AlCr8HfTa2 (P3m1, #156), Zr_Ta defect (next to 12 Cr, 3 Hf and 1 Ta), 1 in every 6 substituted by DFT (r2SCAN) → lattice constant a 4.886 Å, lattice constant c 7.973 Å, mean distance from the doped site to its 16 nearest neighbours 2.930 Å, change in volume per atom 0.756 %
MgCu2-type Al2Sc by DFT (r2SCAN) → lattice constant a 7.556 Å; vs measured: a = 7.579 Å (MgCu2 type)